Computed values

Compound  Symmetry  Case  Theory  Result
Nb2WO6  P4_2/mnm  -  r²SCAN+U  valence-band hole effective mass within the ab plane 1.8 m_e; hole effective mass along the c axis 1.1 m_e
MgIr2Al  P4/mmm  193Ir Mössbauer spectrum  r²SCAN  Ir isomer shift relative to Ir metal -0.36 mm/s
Ba3SrRu2O9  P-3m1  -  r²SCAN  shortest Ru–O distance 1.88 Å; shortest Sr–O distance 2.36 Å; shortest Ba–O distance 2.86 Å
Cs2LiAmI6  Fm-3m  -  r²SCAN+rVV10 shifted to the HSE06 gap  long-wavelength refractive index 1.99; ε_∞ 3.94; refractive index at 589 nm 1.88; E_onset (direct absorption, α = 1/μm) 1.68 eV; theoretical excess of the optical onset over the energy gap 0.10 eV; E_onset (direct absorption, α = 10/μm) 1.94 eV
LiCa2Pd3  R-3m  -  r²SCAN  volume 18.6 Å^3/atom
DyMoO4Cl  C2/m  -  r²SCAN  zz component of the Mo electric-field-gradient tensor in its principal axis system 7.87 ×10²¹ V/m²; Mo quadrupolar asymmetry parameter η_Q 0.12; unsigned quadrupole coupling constant (QCC) of Mo 4.19 MHz; highest zero-field quadrupole resonance frequency of the Mo nuclei 1.25 MHz; zz component of the Cl electric-field-gradient tensor in its principal axis system 3.92 ×10²¹ V/m²; Cl quadrupolar asymmetry parameter η_Q 0.45
Sr2Rh4AgSb3  P-4m2  -  r²SCAN  absorption cross section per particle volume (C_abs/V) for a small sphere immersed in water, 400 to 700 nm 24 μm²/μm³; absorption cross section per particle volume (C_abs/V) for a small sphere immersed in water, 700 to 1350 nm 7.4 μm²/μm³
SrPd(PO4)2  C2/c  -  r²SCAN  K_0 80 GPa
La3P2Se  P-3m1  -  r²SCAN+rVV10  absorption cross section per particle volume (C_abs/V) for a small sphere immersed in water, 400 to 700 nm 8.0 μm²/μm³; absorption cross section per particle volume (C_abs/V) for a small sphere immersed in water, 700 to 1350 nm 16 μm²/μm³
TiVW  Imma  -  r²SCAN  Fermi-level DOS projected onto Ti 3d orbitals (per eV per Ti atom) 2.01; Fermi-level DOS projected onto V 3d orbitals (per eV per V atom) 1.41; Fermi-level DOS projected onto W 5d orbitals (per eV per W atom) 0.43
ZnTeO4  Pbcn  -  r²SCAN  electron occupation of the 2p subshell per oxygen atom 5.1; centre of gravity of the occupied O 2p states with respect to the top of the valence band -3.25 eV
Sn4(C2O4)(PO4)2  P21/c  -  r²SCAN  K_0 19 GPa
Sc4CN  P2/m  -  r²SCAN  K_0 94 GPa
Ag2Zn2Ga  C2/c  -  r²SCAN  perceptual lightness L* 86; CIELAB red-green coordinate a* 1; yellowness (b*) -3; CIELAB chroma C* 3
Sr3RhAg2  Pnma  -  r²SCAN  g(E_F) 0.65 per eV per atom
scheelite-type ScVO4  -  -  r²SCAN  K/G 3.31; speed of sound (longitudinal) 7.59 km/s; S-wave velocity V_S 3.52 km/s; v_m 3.97 km/s; T_D 541 K; minimum phonon thermal conductivity 1.7 W/m-K
Ta15Nb  Cmmm  -  r²SCAN  electron occupation of the 5d subshell per tantalum atom 4.0; Ta 5d-band center vs. E_F (occupied states) -1.71 eV; electron occupation of the 4d subshell per niobium atom 4.4; Nb 4d-band center vs. E_F (occupied states) -1.68 eV
YSc2Zr  C2/m  -  r²SCAN  zz component of the Y electric-field-gradient tensor in its principal axis system 3.67 ×10²¹ V/m²; Y quadrupolar asymmetry parameter η_Q 0.58; zz component of the Zr electric-field-gradient tensor in its principal axis system -4.65 ×10²¹ V/m²; Zr quadrupolar asymmetry parameter η_Q 0.78; unsigned quadrupole coupling constant (QCC) of Zr 19.8 MHz; highest zero-field quadrupole resonance frequency of the Zr nuclei 5.42 MHz
Cs2CaSn2S4  C2/m  -  r²SCAN+rVV10  theoretical smallest same-k valence-to-conduction gap with SOC 1.36 eV
HfZr2NiCu2Al3  Amm2  -  r²SCAN  shortest Cu–Al distance 2.50 Å; shortest Ni–Al distance 2.53 Å; shortest Hf–Ni distance 2.64 Å; shortest Zr–Ni distance 2.68 Å
SnH2F2  P2_1  -  r²SCAN+rVV10  volume 14.2 Å^3/atom
(NH4)2NaRh(NO2)6  Fm-3  -  r²SCAN  mean atoms-in-molecules (AIM) basin volume for Na 9.6 Å3; mean atoms-in-molecules (AIM) basin volume for Rh 12.4 Å3; mean atoms-in-molecules (AIM) basin volume for N 8.7 Å3; mean atoms-in-molecules (AIM) basin volume for H 2.6 Å3; mean atoms-in-molecules (AIM) basin volume for O 14.8 Å3
Fe2Ni  Cmcm  -  r²SCAN  Fermi-level DOS projected onto Fe 3d orbitals (per eV per Fe atom) 0.35; Fermi-level DOS projected onto Ni 3d orbitals (per eV per Ni atom) 0.23
Ag5Zn2Al2  P-1  -  r²SCAN  resistivity × MFP, worst axis 13.0 ×10⁻¹⁶ Ω m²